Task: estimate the r²SCAN+U+rVV10 result for FeCl2 (space group C2/m).
Answer: elastic stiffness constant C44 5.8 GPa, elastic stiffness constant C55 6.9 GPa, elastic stiffness constant C66 3.9 GPa, elastic stiffness constant C15 -2.1 GPa, elastic stiffness constant C25 1.8 GPa and elastic stiffness constant C35 -0.1 GPa